| Compound | System | Method | Remark | Adsorption energy before reaction (negative if bound) [eV] | Reaction energy (from the separated reactants to the product) [eV] |
|---|---|---|---|---|---|
| otherwise H-terminated 4H-SiC(000-1) with bilayer steps | reaction GeH4(g) → GeH3* + H* (dissociative adsorption) at two neighbouring atoms of a step's edge (bare Si and bare Si), 2.62 nm² surface cell | RPBE//r2SCAN+rVV10 | not checked against measurements; a structure isn't fully relaxed; its electronic state is in doubt | 0.09 | -2.43 |